Calculated properties

TaNi4Zn (space group F-43m) was studied in DFT (PBEsol), where its enthalpy of formation equals -0.25 eV/atom.